Calculated properties

The etch step (*N)2(*NH)SiH + HF(g) + NH3(g) → (*N)(*NH)SiHF + *NH + NH3(g) (HF breaking the Si-N back bond (to *N), with NH3 as the proton's relay) on β-Si<sub>3</sub>N<sub>4</sub>(0001) with 6.0 NH and 6.0 Si-H per nm² (simulation box with 1.50 nm² in-plane area) was studied in rev-vdW-DF2//r²SCAN+rVV10 (remark: not checked against measurements), where its co-adsorption energy of both molecules before reaction (negative if bound) equals -1.11 eV, its reaction energy (from the separated reactants to the separated products) equals 0.08 eV, its reaction energy (from the separated reactants to the separated products, at the best site found) equals -0.39 eV and its reaction energy (from the separated reactants to the adsorbed products, before desorption) equals -0.23 eV.